Pb4SnSe4Te [No. 8], (010)-oriented surface, 6.5 Å thick film by r2SCAN -> valence band maximum below the vacuum level 4.62 eV
Mg2SnSiAs4 [No. 82], (100)-oriented surface, 6.0 Å thick film by HSE06 -> valence band maximum below the vacuum level 5.31 eV
Fr2Zn2Te3 [C2/m], (010) surface, 8.9 Å film by r2SCAN (remark: doubtful: the cells may differ in a second way, such as a distortion that only some of them made, so their differences needn't come from the stated change) -> valence band maximum below the vacuum level 4.53 eV
Ca2NbN3 [C2/c], (100) surface, 9.2 Å film by PBEsol -> valence band maximum below the vacuum level 4.62 eV
Rb2VCl3F [No. 71], (100)-oriented surface, 8.4 Å thick film by r2SCAN+D3(BJ)-ATM (remark: not the ground state) -> valence band maximum below the vacuum level 2.84 eV
Si [No. 12], (110)-oriented surface, 10.8 Å layer with hydrogen surface passivation by HISS -> valence band maximum below the vacuum level 5.99 eV
Cs2ThCl6 [No. 225], (111)-oriented surface, 18.5 Å thick film by r2SCAN+rVV10 -> valence band maximum below the vacuum level 7.35 eV
Al5P3AsSb [No. 160], (11-20)-oriented surface, 4.0 Å thick film by mTASK -> valence band maximum below the vacuum level 5.94 eV